First-principles data

At the PET-OMat-S (machine-learned potential) level, monoclinic Ta3Nb3C5N [No. 5] (remark: doubtful: the cell and its end members may not have kept one structure) shows an enthalpy of mixing ΔH_mix from the C2 end members TaNbN2 and TaNbC2 of -24.24 meV atom⁻¹.